{"formula": "amorphous InGaZnO4 (cooled at 3 K/ps)", "case": "O atom (bonded to 1 In and 2 Ga; 2.65 Å from the defect) at an O vacancy (charge +2; the missing O was bonded to 2 In and 2 Ga; nearest metals Ga at 2.0 Å, Ga at 2.3 Å, In at 2.5 Å, In at 2.5 Å and Ga at 3.0 Å)", "xc": "HSE06 on r²SCAN geometries", "remark": "such values missed their lab check; a learned potential made the glass", "NQCC C_Q for ¹⁷O [MHz]": 6.30}